formula  case  theory  remark  result
a-HfO2 slab with 6.7 surface OH per nm²  inhibitor layer of benzenethiol (bound by PhSH + OH* → C6H5S* + H2O), slab cell with a surface area of 1.19 nm²  HSE06-D3(BJ)//r²SCAN+rVV10  r2SCAN+rVV10 missed its lab check on layers' densities and losses; one patch of a glass that a learned potential made; the full layer is unfavourable at 200 °C and 100 Pa  full-layer coverage, until sites run out or further molecules gain over 0.7 eV less than the first 4.2 molecules per nm²
a-Al2O3 slab with 7.2 surface OH per nm²  inhibitor layer of imidazole (bound by imidazole → imidazole*), slab cell with a surface area of 1.11 nm²  HSE06-D3(BJ)//r²SCAN+rVV10  r2SCAN+rVV10 missed its lab check on layers' densities and losses; one more molecule would fit; one patch of a glass that a learned potential made; the slab has a lower form  full-layer coverage, until sites run out or further molecules gain over 0.5 eV less than the first 1.8 molecules per nm²
a-SiO2 slab with 4.1 surface OH per nm²  inhibitor layer of hexanethiol (bound by HexSH + OH* → C6H13S* + H2O), slab cell with a surface area of 1.45 nm²  r²SCAN+rVV10  this method missed its lab check on layers' densities and losses; one patch of a glass that a learned potential made; the full layer is unfavourable at 200 °C and 100 Pa; the slab has a lower form; this layer may not form  full-layer coverage, until sites run out or further molecules gain over 0.7 eV less than the first 3.4 molecules per nm²
bare TiN(100)  inhibitor layer of pentanenitrile (bound by BuCN → C5H8N* + ½ H2), 1.78 nm² cell  RPBE//r²SCAN+rVV10  r2SCAN+rVV10 missed its lab check on layers' densities and losses  full-layer coverage, until sites run out or further molecules gain over 0.5 eV less than the first 2.8 molecules per nm²